{"formula": "BaCaO4", "sg": "#14", "xc": "DFT-PBEsol", "compression modulus [GPa]": 82}
{"formula": "NbTaN2", "sg": "#187", "xc": "r2SCAN+D3(BJ)-ATM", "compression modulus [GPa]": 352}
{"formula": "AlTlSSe", "sg": "#160", "xc": "SevenNet-l3i5 (machine-learned potential)", "compression modulus [GPa]": 46}
{"formula": "Li2AuAgCd4", "sg": "R3m", "xc": "PET-OMAD-S (machine-learned potential)", "compression modulus [GPa]": 63}
{"formula": "Ta4C", "sg": "Pm-3m", "xc": "MACE-MPA-0 (machine-learned potential)", "compression modulus [GPa]": 258}
{"formula": "WGe2SiO8", "sg": "#5", "xc": "PET-OMat-S (machine-learned potential)", "compression modulus [GPa]": 10}
{"formula": "Al5P3As2", "sg": "#119", "xc": "GFN1-xTB (tight binding)", "compression modulus [GPa]": 69}
{"formula": "cubic ReK2Cl6", "xc": "PET-OMat-S (machine-learned potential)", "remark": "not the ground state", "compression modulus [GPa]": 11, "experiment": "bulk modulus 16.1 GPa"}